compound  space group  functional  remark  enthalpy of formation [eV per atom]
BiO3Ru  R3c  WC  doubtful: it includes the strain energy of another functional's geometry  -1.1